Formula & Symmetry & Method & E$_{f}$ [eV atom⁻¹] \\
\hline
C$_{11}$H$_{21}$O$_{2}$P & P$\bar{1}$ & r2SCAN+rVV10 & -0.25 \\
strontium indium germanide (Sr$_{2}$In$_{3}$Ge) & Pmm2 & r2SCAN meta-GGA & -0.54 \\
C$_{12}$H$_{11}$Br$_{2}$NO$_{2}$ & P$\bar{1}$ & r2SCAN+rVV10 & -0.17 \\
C$_{30}$H$_{26}$F$_{8}$S$_{2}$ & P$\bar{1}$ & r2SCAN+rVV10 & -0.30 \\